Calculations on TaMnIr2 [P4/mmm] with DFT (r2SCAN) yield an average volume per atom of 14.8 Å3/atom.

With r2SCAN+rVV10, we obtain for Li2SrPuBr8 [P-1] an average volume per atom of 31.7 Å3/atom.

With DFT (r2SCAN), we obtain for tetragonal Ag₂BeGeO₄ [I4̄, No. 82] an average volume per atom of 11.8 Å3/atom.

Calculations on tetragonal Th₂Rh₃IrSi₄ [P4̄m2, No. 115] with DFT (r2SCAN) yield an average volume per atom of 17.2 Å3/atom.